DFT results

r2SCAN+rVV10 run on O-terminated IrO2(100) / HfO2 (001) (monoclinic, space group P21/c) / O-terminated IrO2(100) capacitor with shorted electrodes, 8 cation planes thick, clamped to the polar phase's lattice, twofold axis a along the polar phase's long axis, rutile IrO2 strained to fit the film, abrupt single-domain model, at the narrower of its two interfaces (remark: not checked against measurements; the electrode is strained by up to 5.1%; an electrode reconstructed; the film reconstructed here) finished: number of contacts from film Hf to electrode Ir, normalized by interface area = 14.0 per nm², min. contact length (film Hf to electrode Ir) = 2.76 angstrom, avg. contact length, film Hf to electrode Ir = 3.29 angstrom